Computed values

Formula & Space group & Case & Functional & Remark & Result \\
\hline
NaLi$_3$Cd$_2$In$_4$S$_{10}$ & P2$_1$ & Zn$_{\mathrm{In}}$ & r2SCAN+rVV10, against HSE06's band edges & - & dopant acceptor ionization energy E$_A$ − E$_V$ 1.16 eV; deepest defect transition level, from the nearer of the VBM and CBM 1.16 eV \\
Cu$_{13}$O$_{12}$(O$_2$) & P$\bar{1}$ & (0 0 1)-oriented surface & r2SCAN+U+rVV10 & - & ionization potential 6.65 eV \\
TbPdGa & Pnma & - & r²SCAN & - & G 24 GPa; Young's modulus (Y) 66 GPa \\
Ag$_2$Au & Cmcm & - & r2SCAN+D4 & - & volume per atom 17.2 Å3/atom \\
Rh$_2$HfGa & I4/mmm & neutral V$_{\mathrm{Ga}}$ & r²SCAN & - & vacancy-induced change in total magnetic moment 0.00 Bohr magnetons \\
PbSe & Cmcm & - & r²SCAN & - & separation ΔE between the top valence band and the next lower band at the hole band edge 0.84 eV \\
Ag2BiCuAl4O12 & P-1 & - & HSE06 & - & calculated smallest direct gap 1.89 eV \\
CuMn$_2$Te$_6$ & Pbca & - & r²SCAN & - & ρ 6.51 g/cm3; energy relative to competing phases 30 meV per atom; atomization energy per atom 2.93 eV/atom; D(E$_F$) 0.28 per eV per atom \\
ZnMn3Sc8O16 & P-4m2 & (001) surface & PET-MAD, on structures that it relaxed and DFT didn't & on (001), next to Mn, O and Sc & MLIP activation barrier E$_a$ for H$_2$ dissociation from the gas phase at MLIP-optimized geometries 1.20 eV; ΔE‡(H$_2$* dissociation, MLIP//MLIP) 1.27 eV; transition-state energy for H$_2$ dissociation (MLIP energies and geometries) 1.20 eV \\
LiCu$_2$Al & Fm$\bar{3}$m & - & r²SCAN & - & ρ 5.39 g/cm3; energy relative to competing phases -12 meV per atom; atomization energy per atom 3.45 eV/atom; D(E$_F$) 0.27 per eV per atom \\
Cs$_2$BaO$_2$ & R$\bar{3}$m & - & HSE06 & - & calculated band-gap energy 2.34 eV \\
Sr$_5$LaAlHf$_3$Ge$_2$O$_{18}$ & P2$_1$/m & (0 0 1)-oriented surface, against: GaN & band alignment (HSE06, as a correction to r2SCAN) & from the mean of two faces 1.3 eV apart; about 0.3 eV less on a face of like energy & barrier height for electron injection from GaN (HSE06) 3.63 eV \\
K$_4$TiSiAs$_4$ & I222 & gap: HSE06, wavelength: 589, thickness: 500 & r2SCAN with independent particles and HSE06's gap & - & polarization-dependent absorption edge shift 0.62 eV; abs. coeff. (589 nm) 9.95 per μm; theoretical maximum solar cell efficiency for a film 500 nm thick 22.1 %; independent-particle electronic dielectric constant 6.27 \\
Zr$_4$InAl$_3$C$_5$Bi$_2$ & P$\bar{6}$m2 & - & r²SCAN & - & ΔE$_f$ -0.57 eV/atom \\
GaSiAs & Pmn21 & (010) surface & the study of adsorption in HSE06+D4 (starting from r2SCAN's structures) & - & energy of adsorption of oxygen from D4-corrected HSE06 1.18 eV; energy of adsorption of sulfur from D4-corrected HSE06 -0.27 eV; HSE06+D4 adsorption energy difference (O minus S) 1.45 eV \\
RbKCuP & Pbcm & - & r2SCAN+rVV10 & - & G 11 GPa; Young's modulus (Y) 29 GPa \\